compound	case	method	remark	ΔETS relative to the clean surface (gas-phase reference for both) [eV]
the reaction Rh(C2H4)2(acac)* + O* → Rh(CH3C(O)CHC(CH2)O)(C2H4)2* + OH* on Rh(211) precovered with 7.9 O per nm²	1.78 nm² cell, acac: acetylacetonate	r2SCAN+rVV10//rev-vdW-DF2	the same calculation in rev-vdW-DF2 missed its lab check on clean surfaces' barriers; the barrier may be too high, as the path starts above the reactants' lowest state; the slab's lower magnetic state isn't used; it binds differently on the clean surface; the clean surface's cell may differ in width	2.29